Computed values

transition-state theory on optB88-vdW//r2SCAN+rVV10 predicts that NH3 adsorbed on a full inhibitor layer of (dimethylamino)trimethylsilane (bound by SiMe3(NMe2) + H* → SiC3H9* + C2H7N; 0.7 per nm²) on SiOCH, modeled as methylated amorphous SiO$_{2}$ with 2.8 Si-CH$_{3}$ and 1.4 OH per nm² (1.45 nm² cell, gas at 10 Pa) (remark: r2SCAN+rVV10 missed its lab check on layers' densities and losses; one patch of a glass that a learned potential made; the slab may have a lower form) has a log10 of the equilibrium fractional coverage by the intact molecule, ignoring reactions (250 °C) of -6.2.